Compound, Symmetry, System, Method, Remark, Result
first intermediate in the aqueous cleavage of the Si-H bond of Si(GeH3)F2-H (a cluster model of SiGe) by OH⁻, -, "3 further explicit waters, etchant at 1 mol/L, associative path; at this point: adduct", B3LYP-D4/C-PCM, -, Si(central)–H(leaving) bond length 1.486 Å; new Si–O bond length 1.699 Å; new bond–leaving group bond angle 118 degrees
"hydrogenated amorphous silicon nitride (a-SiN:H, 20 at.% H, Si44N62H26 supercell)", -, one CO molecule, PBE0-D3(BJ) on r²SCAN+rVV10 geometries, "not checked against measurements; the glass is a bond-switching model; for the intact gas, which may also react with the glass; in some cells what the saddle joins is unconfirmed, or the gas reacts beyond the saddle", "median activation energy of permeability for 5 model cells (peak of the lowest-barrier path across the glass, gas-phase reference) 2.55 eV; migration barrier from the lowest-energy site to the highest saddle point on the most favorable path through the glass, median across 5 simulation cells 2.31 eV"
"thermal atomic layer deposition of Rh on Rh(111) using [RhCl(CO)2]2, HI and H2, pulsed in that order", -, "doses: 10 Pa for 2 s then 100 Pa for 10 s then 100 Pa for 10 s, with 5 s purges", a mean-field microkinetic model on rev-vdW-DF2 (worse than guessing on published processes), "this model missed its lab check; the model has no sink for the precursor's carbon, so any that stays limits growth; by-products leave only because the model's crowding weakens their binding; unlimited, CVD-like growth from an endless supply of gas", net Rh GPC at 300 °C 11 atoms/nm²; net Rh GPC at 400 °C 280 atoms/nm²
MoCl5 adsorbed on the Mo(110)(2×1)-O surface with O in threefold hollows at 1/2 ML, -, "molecular adsorption, coverage 0.89 nm⁻²", r²SCAN+rVV10, "not checked against measurements; partly dissociated, with a bond stretched by over 18%; at best metastable, as a reacted form is lower in r2SCAN+rVV10", "adsorption energy, negative when adsorption is favourable -2.51 eV"
the gas-phase abstraction CuCl + SiCl3 → Cu + SiCl4, -, -, ωB97M-V//ωB97X-D3(BJ), -, κ_Eck at 100 °C for the highest-lying TS 1; κ_Eck at 200 °C for the highest-lying TS 1; κ_Eck at 300 °C for the highest-lying TS 1; κ_Eck at 400 °C for the highest-lying TS 1
Hf, No. 194, Ru substitutional (Ru_Hf), RPBE on r²SCAN geometries, not checked against measurements, Ru defect formation energy (reference: elemental bulk Ru) 0.08 eV
V_O–H complex near the a-Al2O3/bixbyite In2O3(001) interface, -, "2.4 Å deep in bixbyite-phase In2O3, relative to interface 1", r²SCAN, one site in one model; shallow levels aren't counted; the passivant doesn't stay bonded at the defect; its depth differs with its charge, ground-state defect charge q for εF at the valence-band maximum of In2O3 (bixbyite) 3 e; thermodynamically stable charge state q at EF = Ec of bixbyite In2O3 1 e
wet-etch step in which aqueous F⁻ breaks the Zr-N bond of ZrF3-NHZr(OH)3 (a surface cluster model of surface-oxidized zirconium nitride), -, "3 additional explicit waters, etchant concentration 1 mol/L, via initial coordination of the entering group to the metal", ωB97M-V/C-PCM//B3LYP-D4, "this method missed its lab check; includes the metal's uptake of water; the metal may hold too few waters; forms with a further bridge, which can be much lower, were left out", "Gibbs energy change ΔG for forming the prereaction complex from the separated reactants at 25 °C -183.5 kJ mol⁻¹; Gibbs free energy of the first transition state (Zr-F bond formation) relative to the separated reactants at 25 °C -177.6 kJ mol⁻¹; ΔG(separated reactants → intermediate) at 25 °C, with the bond still intact and a new ligand other than water on the metal -272.4 kJ mol⁻¹; G(TS2) − G(separated reactants) for the Zr–N bond-breaking step at 25 °C -168.7 kJ mol⁻¹; relative free energy of the product complex (PC) at 25 °C, with the sum of the isolated reactants set to zero -275.0 kJ mol⁻¹"
"hydroxylated monoclinic HfO2(-111), with 2.3 terminal OH, 2.3 bridging OH and 2.3 H2O per nm²", -, "etch step *Hf + *OH + HF(g) + H2O(g) → *Hf-F + H2O(g) + H2O(g) (HF turning OH into H2O, with H2O as the proton's relay), 1.31 nm² cell", r²SCAN+rVV10, not checked against measurements; no saddle was found; the barrier from the intact adsorbed state is unknown, activation barrier from the start of the path 0.00 eV
amorphous In-Ga-Zn oxide (In:Ga:Zn = 2:1:3), -, "O atom (bonded to 3 In and 1 Zn; 3.33 Å from the defect) at an O vacancy (charge +2; the missing O was bonded to 2 In and 2 Zn; nearest metals Zn at 2.5 Å, Zn at 2.5 Å, In at 2.5 Å, In at 3.0 Å and Zn at 3.1 Å)", LAK on r²SCAN geometries, such values missed their lab check; a learned potential made the glass, ¹⁷O quadrupolar coupling constant C_Q 2.54 MHz
charge-compensated Sr-doped tetragonal ZrO2 (P42/nmc) with Sr on 3.12% of cation sites and vacancies on 1.56% of O sites, -, "coherent with the (001) plane of the polar phase at 0% biaxial strain, in its own most stable orientation, one SQS supercell (Zr31SrO63)", r²SCAN+rVV10, -, "unit-cell volume per cation site 34.09 Å^3; average in-plane stress (positive = tensile, negative = compressive) 0.9 GPa"
"gallium zinc oxide (amorphous, 5 Ga per 1 Zn)", -, "O atom (bonded to 3 Ga and 1 Zn; 1.98 Å from the defect) at an O vacancy holding one H (charge +1; as H on metal; the missing O was bonded to 3 Ga; nearest metals Ga at 1.8 Å, Ga at 2.0 Å, Ga at 2.0 Å, Zn at 3.2 Å and Ga at 3.4 Å)", r²SCAN, "not checked against measurements; a learned potential made the glass; includes a lasting rearrangement of the glass; without the cell's charged background, about 0.2 eV higher per unit of positive charge; with the core hole its sign may differ", O 1s XPS binding energy shift (initial-state approximation) referenced to the mean of all O sites in the defect-free film 0.44 eV; initial-state O 1s core-level shift (CLS) from the same atom's binding energy in the pristine structure 0.53 eV
porous low-k organosilicate glass (SiCOH) with two methyl groups per three Si atoms (simulated as Si27C18O45H54), -, "one H2O molecule, closest guest–host pair H···H at 2.50 Å, in one cell's bottleneck centred 2.62 Å from the nearest atom of the glass without the guest", PBE0-D3(BJ) on r²SCAN+rVV10 geometries, "the same calculation in r2SCAN+rVV10 missed its lab check on average over such films; the glass is a bond-switching model; one of the path's saddles is unconfirmed, so the barrier may be too low", "permeation activation energy EP (maximum along the most favorable pathway through the glass, measured from the free gas) -0.25 eV; percolation barrier for diffusion through the glass, measured from the deepest site 0.23 eV"
CHCHCCHCH(a) → CHCHCCH(a) + CH(a) on the copper (111) surface, -, -, RPBE//rev-vdW-DF2, not checked against measurements, ΔE of reaction with adsorbates at infinite separation 1.50 eV
hydrogenated amorphous SiC with 42 atomic percent hydrogen (simulated as Si40C44H60), -, "reaction Si-Si + NH3 → Si-NH2 + H-Si of one molecule with one Si-Si bond, at one 2.39 Å bond picked for a low transition state, with the attacked Si bonded to 2 C and 2 Si, and the leaving Si to 1 H, 2 C and 1 Si at angles of 98°, 116° and 116° to the bond, at the transition state", r²SCAN+rVV10, the glass is a bond-switching model, q_Bader(attacked Si) 1.86 e; Bader charge q(Si) of the leaving atom 1.57 e; q_Bader(N of the molecule) -1.49 e; Bader effective charge of the H atom that undergoes transfer 0.44 e
wurtzite AlN, -, "C interstitial (C_i), charge 0, spin 1, about Cs symmetry, nucleus: Al with 4 N at 1.87 to 1.90 Å, 4.59 Å from the atom with the most spin, mean of 2 alike", HSE, the ground state is unsure; the isotropic part lacks core polarization, smallest-magnitude principal value of the ²⁷Al hyperfine tensor 4.79 MHz; principal ²⁷Al hyperfine coupling of second-largest magnitude 4.97 MHz; ²⁷Al principal hyperfine constant Aii (largest in magnitude) 6.23 MHz